Computed values

Formula & Space group & Theory & Remark & Bulk/shear modulus ratio & Longitudinal sound velocity [km/s] & Shear wave velocity [km/s] & Average acoustic velocity [km/s] & Debye temp. [K] & Theoretical minimum κ_L [W m⁻¹ K⁻¹] \\
\hline
C5H4N2O5Pb & P21/c & r2SCAN+rVV10 & - & 3.13 & 3.99 & 1.89 & 2.12 & 294 & 0.93 \\
double perovskite La₂NiIrO₆ & - & r2SCAN+U & - & 3.11 & 5.43 & 2.58 & 2.90 & 372 & 1.1 \\
Ta3Mo(PO4)6 & R3 & r2SCAN+U & - & 1.48 & 5.38 & 3.21 & 3.55 & 436 & 1.1 \\
calcium platinum germanide CaPtGe & Pnma, No. 62 & DFT-r2SCAN & metallic, and in good metals electrons carry most of the heat & 2.53 & 4.19 & 2.13 & 2.39 & 264 & 0.65 \\
BaMgZn2Ge2 & P-3m1 & DFT-r2SCAN & metallic, and in good metals electrons carry most of the heat & 2.01 & 4.10 & 2.24 & 2.50 & 266 & 0.61 \\
LaZrTiIr2 & I-4m2 & DFT-r2SCAN & metallic, and in good metals electrons carry most of the heat & 4.44 & 4.16 & 1.73 & 1.96 & 210 & 0.55 \\
V4Cr3Co & Pmmm & DFT-r2SCAN & metallic, and in good metals electrons carry most of the heat & 1.58 & 5.98 & 3.50 & 3.88 & 499 & 1.3 \\
strontium palladium arsenide SrPd₅As₂ & Immm, No. 71 & DFT-r2SCAN & metallic, and in good metals electrons carry most of the heat & 4.09 & 4.07 & 1.75 & 1.98 & 224 & 0.61 \\